{"formula": "Cu9SrSi4", "sg": "I4/mcm", "xc": "r2SCAN", "formation energy per atom [eV/atom]": -0.2}
{"formula": "Pd20Th3Ge6", "sg": "Fm-3m", "xc": "PBEsol", "formation energy per atom [eV/atom]": -0.7}
{"formula": "Cu5LaP3", "sg": "Cmcm", "xc": "r2SCAN", "modulus of elasticity in shear [GPa]": 52, "Young's modulus (Y) [GPa]": 136}
{"formula": "RaGe4O9", "sg": "P-6c2", "xc": "HSE06", "theoretical band gap [eV]": 4.8}
{"formula": "Al2AgNaF8", "sg": "P21/m", "xc": "r2SCAN", "magnetic moment [Bohr magnetons per atom]": 0.0}
{"formula": "ScCsTe4", "sg": "C2/m", "xc": "r2SCAN+rVV10", "modulus of elasticity in shear [GPa]": 11, "Young's modulus (Y) [GPa]": 27}
{"formula": "BaAg3Al2", "sg": "Cmcm", "xc": "r2SCAN", "mean atomic volume [Å³ per atom]": 22}
{"formula": "Zr15CuBi16O56", "sg": "P1", "xc": "r2SCAN", "formation energy per atom [eV/atom]": -2.5}
{"formula": "SrTl2Te2", "sg": "R-3m", "case": "wavelength: 589", "xc": "HSE06 with independent particles, at long wavelengths", "long-wavelength refractive index (HSE06-IPA)": 2.90, "long-wavelength birefringence in the independent-particle approximation with HSE06 bands": 0.073}
{"formula": "Mn2FeCo3Si2", "sg": "R3m", "xc": "r2SCAN", "theoretical band gap [eV]": 0.0}
{"formula": "ReW3Hf2 (12-32) surface", "sg": "R-3m", "xc": "r2SCAN", "specific surface energy [J m-2]": 3.4}
{"formula": "In2GaN3", "sg": "P61", "xc": "r2SCAN", "modulus of elasticity in shear [GPa]": 71, "Young's modulus (Y) [GPa]": 184}
{"formula": "Li2In3Zr10N15", "sg": "C2", "xc": "r2SCAN", "bulk modulus B [GPa]": 210}
{"formula": "W6Y3Sr4Ba2N18", "sg": "C2/m", "xc": "r2SCAN", "formation energy per atom [eV/atom]": -1.2}
{"formula": "Cd2HgRb2Te4", "sg": "Ibam", "xc": "an optimally tuned hybrid with spin-orbit coupling", "theoretical band gap [eV]": 2.2}
{"formula": "B-tantalum pentoxide (010) surface", "xc": "r2SCAN", "specific surface energy [J m-2]": 1.2}
{"formula": "tellurium dioxide", "sg": "P42/mbc", "xc": "r2SCAN+rVV10", "density [g cm⁻³]": 5.53, "signed distance to the hull of all other phases (positive above) [meV/atom]": 48, "cohesive energy Ec [eV/atom]": 3.79, "experimental value": "TeO2 (P41212): density = 5.9 g/cm³, cohesive energy = 3.57 eV per atom (heats of formation)"}
{"formula": "MgGa2SiN4", "sg": "I-42m", "xc": "r2SCAN", "formation energy per atom [eV/atom]": -1.0}
{"formula": "digadolinium carbide", "sg": "P-3m1", "xc": "r2SCAN", "formation energy per atom [eV/atom]": -0.3}
{"formula": "BiBa3O5", "sg": "P4/m", "xc": "HSE06", "theoretical lowest direct bandgap [eV]": 1.17, "theoretical electronic band gap Eg with SOC included [eV]": 0.25}
{"formula": "AuBe5-type Ni5Hf", "xc": "r2SCAN", "magnetic moment [Bohr magnetons per atom]": 0.2}
{"formula": "WTaB2 (21-1) surface", "sg": "P21/m", "xc": "r2SCAN", "remark": "on (21−1), next to Ta and W", "r2SCAN E_act for surface dissociation of N2 (gas-phase initial state) [eV]": 0.45}
{"formula": "Y7CmSi8O28", "sg": "P1", "xc": "HSE06", "theoretical band gap [eV]": 6.4}
{"formula": "AlGa3O6 (0001) surface", "sg": "R3", "xc": "r2SCAN", "specific surface energy [J m-2]": 1.3}